* CaCd5Cl12 (space group C2/m): r2SCAN+rVV10 electron effective mass along b 0.39 m₀, electron m* (∥ a) 0.39 m₀, out-of-plane (⊥ ab) electron effective mass m* 0.51 m₀
* CoPaS4U (space group P-1): DFT (r2SCAN) electric field gradient V_zz at Co -2.84 ×10²¹ V/m², η of the EFG at Co 0.81, Co quadrupolar coupling constant C_Q (absolute value) 28.8 MHz, highest pure quadrupole resonance frequency of cobalt 5.74 MHz
* C6H14Cl4N2Pd (space group P-1): r2SCAN+rVV10 enthalpy of formation -0.34 eV per atom
* Am2CuFrS4 (space group Cmcm): r2SCAN+rVV10 μ_0M_s 0.69 T, Fermi-level spin polarization 100 %
* Cs2Fe(SO4)2·2H2O (space group P-1): hybrid DFT (HSE06) largest unsigned sphere-projected magnetic moment among iron sites 3.50 μB
* Ca3Au7Si4 (space group Imm2): DFT (r2SCAN) enthalpy of formation -0.53 eV per atom
* BaCd2Na2Sn2 (space group R-3m): hybrid DFT (HSE06) computed E_gap with SO coupling 0.00 eV
* Al2Au4MgSr (space group R-3m): DFT (r2SCAN) Mg quadrupolar coupling constant C_Q (absolute value) 2.46 MHz, highest pure quadrupole resonance frequency of magnesium 0.737 MHz, electric field gradient V_zz at Al 1.23 ×10²¹ V/m², η of the EFG at Al 0.00, Al quadrupolar coupling constant C_Q (absolute value) 4.37 MHz, highest pure quadrupole resonance frequency of aluminum 1.31 MHz